| formula | symmetry | case | theory | remark | result |
|---|---|---|---|---|---|
| cubic Y2O3 | Ia-3 | Si on Y's site next to Si on Y's site, charge +1, spin 1/2, on the Y site with 6 O at a mean 2.28 Å and the Y site with 6 O at a mean 2.28 Å, about C1 symmetry, nucleus: O with 4 Y at 2.24 to 2.29 Å, 4.23 Å from the atom with the most spin | PBEsol on HSE06 geometries | this charge is never the stable one | ¹⁷O isotropic hyperfine coupling constant -14.0 MHz; anisotropic ¹⁷O hyperfine coupling constant b (A∥ = a + 2b) -2.66 MHz; ¹⁷O quadrupolar coupling constant CQ -1.02 MHz; spin density integrated over the atom's Voronoi cell 0.054 electrons |
| O vacancy with added 2 F near the interface of SiO2 on the polar faces of 4H-SiC (model 3) | - | 0.8 Å inside the amorphous SiO2 layer from interface 1, which it forms with the Si face ((0001)) of 4H-SiC | HISS | one site in one model; shallow levels aren't counted | q (stable for all EF in the 4H-SiC gap) 0.00 e |
| rutile stannic oxide | P4_2/mnm | manganese atom occupying a tin lattice site, M_tot = 4 μ_B at q = +1, M_tot = 3 μ_B at q = 0 | DD-r2SCAN | such barriers missed their lab check, and real ones can be far lower | classical barrier for electron capture at charge state +1 (configuration-coordinate diagram) 0.69 eV |
| amorphous oxide with a metal composition of In:Ga:Zn = 3:1:2 | - | In atom (neighbours O at 2.13, 2.16, 2.16, 2.24, 2.27 and 2.28 Å; nearest metal Ga at 2.94 Å; 1.95 Å from the defect) at an O vacancy (charge +2; the missing O was bonded to 2 In, 1 Ga and 1 Zn; nearest metals In at 1.9 Å, Ga at 2.0 Å, In at 2.6 Å, In at 2.9 Å and Zn at 3.2 Å) | HSE06 ΔSCF on r2SCAN geometries | not checked against measurements; a learned potential made the glass; includes a lasting rearrangement of the glass; without the cell's charged background, about 0.2 eV higher per unit of positive charge | ΔEB(In 3d) with respect to the pristine-film In average 0.23 eV |
| an interstitial O2 molecule in amorphous InGaZnO4 of low density (5.24 g/cm³) | - | mean over sites beside voids | HSE06 + transition-state theory with r2SCAN prefactors | a learned potential made the glass; not checked against measurements; only 4 of 8 sites gave a value; it may sooner change its charge at most sites; a lower hop is often missed; one hop doesn't show how mobile it is | log10 of the lowest-barrier hop's rate per second, charge 0, O2 moving to another site, at 100 °C -16.7; log10 of the lowest-barrier hop's rate per second, charge 0, O2 moving to another site, at 250 °C -8.8; log10 of the lowest-barrier hop's rate per second, charge 0, O2 moving to another site, at 400 °C -4.5 |
| Ge–Si bond scission in aqueous GeH(SiH3)(OH)-SiH3, a molecular model of SiGe, by H2O with the aid of NH3 | - | 3 additional explicit H₂O, etchant at 1 mol L⁻¹, associative reaction path | B3LYP-D4/C-PCM | this method missed its lab check; ωB97M-V's barriers for Ge and SiGe are far above those from measured etch rates | Gibbs free energy increase at 25 °C between the two points that define the ωB97M-V barrier 123.3 kJ mol⁻¹ |
| monoclinic HfO2 | P21/c | W on Hf's site next to a vacancy of O, on the O site with 3 Hf neighbours at a mean 2.08 Å, net spin 2 μB at charge 0 and 3 μB at charge -1, in a metastable form at charge 0 | HISS | - | mass-weighted displacement ΔQ between charge states 0 and -1 2.20 amu^½ Å; ΔR_max between charge states 0 and -1 0.16 Å |
| (011)-twinned MnP-type NiSi with Ni replaced by Sn at the twin boundary | - | solute coverage 1.51 atoms/nm² | r²SCAN | not checked against measurements | minimum E_seg with respect to an equivalent bulk NiSi site (negative if bound) -0.93 eV |
| hydroxylated α-Al2O3(0001) slab carrying 15.3 bridging OH groups per square nanometre | - | reaction O-H* + SiBr4 → O-SiBr3* + HBr (first ligand exchange), lateral cell size 1.37 nm² | HSE06-D3(BJ)//r2SCAN+rVV10 | r2SCAN+rVV10 missed its lab check on barriers | forward barrier from the adsorbed state 0.94 eV; ΔETS (vs. separated reactants) 0.23 eV; overall energy barrier including desorption (largest rise from any state to a subsequent one) 0.94 eV |
| non-crystalline In-Ga oxide of metal composition In:Ga = 1:5 | - | Ga atom (bonded to 4 O; 3.92 Å from the defect) at an O vacancy with one H 3.2 Å away (charge -1; as H on metal; the missing O was bonded to 3 Ga; the metals nearest to the vacant site are Ga at 1.6 Å, In at 1.8 Å, Ga at 2.1 Å, Ga at 3.1 Å and Ga at 3.4 Å) | HSE06 on r2SCAN geometries | such values missed their lab check; a learned potential made the glass; metals trap two of the electrons, and in HSE06 such forms are almost never as stable as charge +1 | quadrupole interaction constant C_Q of the ⁷¹Ga nucleus 9.6 MHz |
| amorphous oxide with a metal composition of In:Ga:Zn = 5:1:6 | - | O atom (neighbours Zn at 1.94 Å (which has 4 O), Zn at 1.96 Å (4 O), Zn at 1.99 Å (4 O), Zn at 2.00 Å (4 O)), melt-quench model no. 6, without defects, 1 eV smearing, energy calibration from the experimental ZnO peak position | r2SCAN with half a core hole | not checked against measurements; a learned potential made the glass | O K-edge absorption cross section at the 1st of 2 peaks 1.06 Mb; oxygen K-edge photoabsorption cross section at peak 2 of 2 1.12 Mb |
| a free-standing (111) film of 5 cation layers cut from cubic (Fm-3m) ZrO2 | - | at +3% biaxial strain, bare, held to its symmetry | r2SCAN on r2SCAN+rVV10 geometries | not checked against measurements | energy of the equally strained parent crystal relative to the unstrained bulk monoclinic (P21/c) phase 214.6 meV per cation |
| CdSe | P63mc | wurtzite structure, in tension along [0001], other stresses relaxed | r²SCAN | - | transverse strain ε_[2-1-10] under an applied tensile strain of 15% -3.4 %; transverse strain ε_[2-1-10] under an applied tensile strain of 16.5% -3.3 %; transverse strain ε_[2-1-10] under an applied tensile strain of 17.5% -3.3 %; transverse strain ε_[2-1-10] under an applied tensile strain of 18.1% -3.1 %; transverse strain ε_[2-1-10] under an applied tensile strain of 18.8% -3.0 %; transverse strain ε_[2-1-10] under an applied tensile strain of 20% -2.6 % |
| 4H-SiC | P63mc | F on C's site next to a vacancy of C, on the quasi-cubic site of C and the quasi-cubic site of C, net spin 0 μB at charge +1 and 1 μB at charge 0, in a metastable form at charge +1 | DD-r2SCAN + one-dimensional multiphonon theory with HSE06 coupling | one vibration describes it poorly; other routes probably dominate; such values missed their lab check badly, and real capture can be far faster | direct NMP hole capture cross section, 300 K, charge state 0 6.6e-24 cm² |
| V_O near the Al2O3/Ge(001) interface | - | defect 0.4 Å deep in amorphous Al2O3 from its interface (no. 1) with the top surface of (001)-oriented Ge, at a site with bonds to 1 Al and 2 Ge | TASK | one site in one model; one charge is only metastable; includes a wider rearrangement of the stack; the carrier is trapped on other atoms nearby; its rebonding leaves an atom further out short of a bond; not converged with the cell's size; the same calculation in HSE06 missed its lab check | thermodynamic charge-state transition energy (0/-1) from the top of the germanium valence band 1.28 eV; thermodynamic charge-state transition energy (0/-2) from the top of the germanium valence band 0.88 eV |
| substitutional S at the N dangling-bond site (two Si neighbours) close to the Si3N4/GaN polar-face interfaces | - | 2.5 Å from the N-face GaN (000-1) interface (interface 2) into the amorphous Si3N4 | HISS | one site in one model; not checked against measurements | passivation reaction energy (negative if exothermic) exchanging atoms with orthorhombic S8 and N2 molecules (Fermi level at mid-gap of GaN) -1.77 eV |